r2SCAN+rVV10 run on lithium barium protactinium sulfide (LiBa₂PaS₅) (Cmc2₁, orthorhombic) finished: heat of formation = -2.08 eV/atom
r2SCAN run on intermetallic Ti₃Ga₂Al (C2/c, monoclinic) finished: heat of formation = -0.46 eV/atom
r2SCAN run on intermetallic Ti₃Fe₂Co (P-3m1, trigonal) finished: heat of formation = -0.29 eV/atom
r2SCAN run on Na2PaTiS4 (P2/m) finished: heat of formation = -1.69 eV/atom